| Compound | Space group | System | Method | Remark | Eb of interstitial N to the vacancy (no ZPE, Eb > 0 for attraction) [eV] | Eb(N–vacancy) for interstitial N (positive = bound, incl. r²SCAN ZPE) [eV] |
|---|---|---|---|---|---|---|
| Au | Fm-3m | N bound to a monovacancy, N next to 3 Au | RPBE on rescaled r2SCAN geometries | not checked against measurements | 0.08 | 0.10 |